Computed values

compound & space group & system & theory & fraction of lattice thermal conductivity κ$_L$ retained in 50 nm grains at 300 K in r2SCAN with van der Waals interactions [%] \\
\hline
CdGaSbSe & R3m, No. 160 & temperature: 300, grain: 50 & r2SCAN+rVV10 & 39 \\